Calculated properties

GGA-PBEsol predicts that substitutional vanadium on the Ta site in Ta2ZrHfGe2 (space group No. 107) (1 in every 10 substituted) has a substitution energy of -0.2 eV.